| Compound | Space group | System | Method | Remark | Result |
|---|---|---|---|---|---|
| gas-phase dissociation IrCp(OH2) → IrCp + H2O | - | - | CCSD(T)//ωB97X-D3(BJ) | not checked against measurements; a ground state's spin is unsure | bond dissociation energy D_0 0.92 eV |
| amorphous TiSi2O6 | - | one CO molecule, at one cell's lowest site, centred 2.92 Å from the nearest atom of the undisturbed glass, closest contact C to Ti 2.50 Å | rev-vdW-DF2 on r²SCAN+rVV10 geometries | not checked against measurements; a learned potential made the glass; bonds of the glass change | E(host + dissolved gas) − E(host) − E(free gas) -0.36 eV |
| amorphous Ga-Zn oxide (Ga:Zn = 1:5) | - | O atom (bonded to 1 Ga and 3 Zn; 3.02 Å from the defect) at an O vacancy holding one H (charge +1; as H on metal; the missing O was bonded to 1 Ga and 2 Zn; nearest metals Ga at 1.7 Å, Zn at 1.9 Å, Zn at 2.1 Å, Ga at 3.2 Å and Zn at 3.2 Å) | LAK on r²SCAN geometries | such values missed their lab check; a learned potential made the glass | ¹⁷O QCC (C_Q) 3.06 MHz |
| amorphous GaZnO_x (Ga/Zn = 1/2) | - | O atom (bonded to 2 Ga and 1 Zn; 3.43 Å from the defect) at interstitial H (charge -1; as a hydroxyl; nearest metals Zn at 2.4 Å, Zn at 2.6 Å, Zn at 2.6 Å, Zn at 2.6 Å and Zn at 2.7 Å) | r2SCAN meta-GGA | not checked against measurements; a learned potential made the glass; metals trap two of the electrons, and in HSE06 such forms are almost never as stable as charge +1; includes a lasting rearrangement of the glass; without the cell's charged background, about 0.2 eV higher per unit of positive charge; with the core hole its sign may differ | O 1s binding energy shift in the initial-state approximation, relative to the O mean in the pristine film 0.04 eV; initial-state O 1s core-level binding energy shift relative to the same atom in the defect-free structure 0.06 eV |
| 4H-carborundum | P6$_{3}$mc | pair made of Ti replacing Si and N replacing C, lowest-energy configuration for each charge state | DD-r²SCAN | not checked against measurements | algebraically smallest eigenvalue of P$_{ij}$, the elastic dipole tensor, in the 0 charge state (positive if the crystal expands) -0.5 eV; median of the three elastic dipole tensor eigenvalues for the defect with charge 0 (positive when the crystal tends to expand) 7.8 eV; largest principal value of the elastic dipole tensor in charge state 0 (positive for lattice expansion) 10.9 eV |
| product-side complex in the gas-phase protolytic ligand exchange WH(O)₂Cl + H₂ → WH₂(O)₂ + HCl | - | spin singlet | PBE0-D3(BJ)//ωB97X-D3(BJ) | not checked against measurements | enthalpy minus the summed enthalpies of the isolated reactants, all at 298 K 109.7 kJ/mol |
| gaseous Zr(vinyl)(OMe)3 | - | name: trimethoxo(vinyl)zirconium | G0W0@ωB97X-D3(BJ)//ωB97X-D3(BJ) | not checked against measurements | binding energy of the occupied level numbered 1 from the HOMO, degenerate sets counted once 9.3 eV; binding energy of the occupied level numbered 2 from the HOMO, degenerate sets counted once 9.5 eV; binding energy of the occupied level numbered 3 from the HOMO, degenerate sets counted once 10.2 eV; binding energy of the occupied level numbered 4 from the HOMO, degenerate sets counted once 10.6 eV; binding energy of the occupied level numbered 5 from the HOMO, degenerate sets counted once 11.2 eV; binding energy of the occupied level numbered 6 from the HOMO, degenerate sets counted once 13.1 eV |
| nickel monosilicide | Pnma | Ca diffusion by exchange with a vacancy, at a Si lattice site with a paired Si vacancy, cell axes ordered b < a < c, rich limits bounded by the pure elements or by spontaneously forming vacancies, no competing compounds included | r2SCAN meta-GGA | this method missed its lab check; an upper bound; diffusion in real samples may be far faster | activation energy of diffusion with equilibrium vacancies, Ni-rich 1.47 eV; activation energy of diffusion with equilibrium vacancies, Si-rich 2.41 eV |
| zinc-blende Si$_{0.5}$Ge$_{0.5}$ | - | Zn replacing Si, an ordered alloy, charge 0, spin 1, about C3v symmetry, nucleus: Si with 4 Ge at 2.39 to 2.41 Å, 4.68 Å from the atom with the most spin, mean of 3 alike | r²SCAN on HSE06 geometries | probably depends on the cell's size | Voronoi atomic spin population ρ 0.017 electrons |
| interstitial O near the β-Ga$_{2}$O$_{3}$($\bar{2}$01)/a-Al$_{2}$O$_{3}$ interface | - | 0.7 Å into the β-Ga2O3 from interface 1, bonded to 3 Ga at charge +1, bonded to 3 Ga at charge -2 | HSE06 hybrid DFT | one site in one model; the defect moves or rebonds away from this site; not converged with the cell's size; its depth differs with its charge; this method missed its lab check; includes rebonding | total mass-weighted displacement, 0/-2 16.3 amu^½ Å |
| Zn on Si's site near the interface of amorphous SiO2 on amorphous InGaZnO4 | - | 0.5 Å into the amorphous SiO2 from interface 2, at a site bonded to 4 O, Fermi level at the VBM of amorphous InGaZnO4, against hcp Zn and Si | r2SCAN meta-GGA | one site in one model; includes a wider rearrangement of the stack; not converged with the cell's size; not checked against measurements | E^f (q = -1) 7.77 eV; E^f (q = -2) 8.37 eV |
| dinickel silicide | Pnma | Mg interstitial | optB86b-vdW on r²SCAN geometries | not checked against measurements; the whole cell distorts, so it may depend on the cell's size; it pushes an atom of Ni off its site | heat of solution of Mg from bulk magnesium 3.62 eV |
| amorphous Ga2O3 | - | O atom (of a hydroxyl; neighbours Ga at 1.88 Å (which has 4 O), Ga at 1.94 Å (5 O); H at 0.976 Å; 0.98 Å from the defect) at interstitial H (charge +1; as a hydroxyl; nearest metals Ga at 2.4 Å, Ga at 2.5 Å, Ga at 3.0 Å, Ga at 3.1 Å and Ga at 3.2 Å) | LAK ΔSCF on r²SCAN geometries | a learned potential made the glass; without the cell's charged background, about 0.2 eV higher per unit of positive charge | O 1s XPS binding energy shift vs. the mean over O atoms in the defect-free film 2.08 eV |
| SiH adsorbed on a silicon-terminated Mo$_{3}$Si(110) slab precovered with 8.9 carbon atoms per nm² | - | simulation cell of 1.35 nm² in the surface plane | r²SCAN+rVV10//rev-vdW-DF2 | the same calculation in rev-vdW-DF2 missed its lab check on clean surfaces; the surface itself rearranges; the layer rearranges into a higher form than its reference, and a lower one may exist; an adsorbed state may be short-lived; may include a further rebuilding of the surface | coverage-induced change in adsorption energy from the clean surface (positive if weaker) 0.82 eV |
| HfH$_{2}$(CH$_{3}$O)$_{2}$ + SiH$_{4}$ → HfH$_{3}$(CH$_{3}$O) + SiH$_{3}$OCH$_{3}$ ligand-exchange transition state in the gas phase | - | reaction path with 2S+1 = 1 | ωB97X-D3(BJ) | - | absolute frequency of the imaginary mode 257 1/cm; bond length d_Hf–Si of the additional bond between the two reacting species 3.10 angstrom; Hf-Si Mayer bond order (extra bond between the reactants) 0.18; sum of Hirshfeld atomic charges Σq over the fragment from reactant 1 0.10 e |
| SiH2(NHtBu)2 adsorbed on bare wurtzite ZnO(10-10) | - | coverage 0.54 per nm², intact | rev-vdW-DF2//r²SCAN+rVV10 | not checked against measurements; at best metastable, as a reacted form is lower in r2SCAN+rVV10 | ΔE$_{ads}$ (negative means binding) -2.65 eV |